Computed values

According to GGA-PBEsol, Cd5CuO6 (P31m, trigonal) has a density of 6.568 g/cm³, a mean distance to the nearest neighbour of 2.082 Å, a lattice constant a of 6.145 Å, a lattice constant c of 5.579 Å and a mean distance from the Cu site to its 4 nearest neighbours of 1.951 Å.

At the r²SCAN level, Al4Ni2Ru2Mo (P3m1, trigonal) shows a density of 6.227 g/cm³, a mean distance to the nearest neighbour of 2.406 Å, a lattice constant a of 3.951 Å, a lattice constant c of 10.32 Å and a mean distance from the Ni site to its 8 nearest neighbours of 2.439 Å.